{"compound": "MgHgSi2P4", "space_group": "I-4", "system": "(110) surface, against: GaP", "method": "band alignment (HSE06, as a correction to r2SCAN+rVV10)", "remark": "from the mean of two faces 0.4 eV apart", "HSE06 conduction band offset relative to GaP [eV]": -0.23, "HSE06 hole injection barrier from GaP [eV]": 0.16, "minimum band offset relative to GaP (HSE06) [eV]": -0.23}